At the HSE06 with independent particles level, MgPdO3 (P21/c) shows a Abbe number on HSE06's bands of 8.2, an electronic permittivity by independent particles on HSE06's bands of 6.60 and an absorption coefficient at 193 nm on HSE06's bands of 128.63 per μm.